Simulation summary

Compound  Symmetry  Functional  Remark  Energy of mixing from SrHN and BaHN in the Cmcm structure [meV/atom]
Ba3SrH4N4  Imm2  hybrid DFT (HSE06)  doubtful: it includes the strain energy of another functional's geometry  10.68